Computed values

crystal, symmetry, case, theory, energy of formation [eV/atom], experiment
B3O6Zn2, "I-43m, cubic", -, LDA, -2.36, -
S3SrTeZr2, "I4/mmm, tetragonal", -, r2SCAN+rVV10, -1.87, -
RbScMo2O8, P-3m1, -, r²SCAN, -2.58, -
Mg2PtO4, Imma, -, r²SCAN, -2.00, -
barringerite (diiron phosphide), -, -, r²SCAN, -0.31, formation enthalpy = -39 kcal/mol (298 K)
ilmenite sodium antimonate, "R-3, rhombohedral", -, r²SCAN, -1.79, -
face-centered cubic actinium, -, spin-restricted, r²SCAN, 0.00, -
Na2HfCl6, R-3, -, r2SCAN+rVV10, -2.19, Na2HfCl6 (phase not stated): formation enthalpy = -1857 kJ/mol (298 K)
BrCl2RbSn, "Pnma, orthorhombic", -, r2SCAN+rVV10, -1.58, -
BrF5Y2, "P-3, trigonal", -, r²SCAN, -4.08, -
scheelite YLF, -, -, r2SCAN+rVV10, -4.09, -
MgMoO6Pb2, "R3, rhombohedral", -, r²SCAN, -1.98, -
CoGa2Ir, "Fm-3m, cubic", -, r²SCAN, -0.34, -
AgCdO7Sb2, "Imma, orthorhombic", -, r²SCAN, -1.27, -
NaLuO2, C2/m, -, r²SCAN, -3.06, -
Ba2TeF2, P-3m1, -, r2SCAN+rVV10, -3.30, -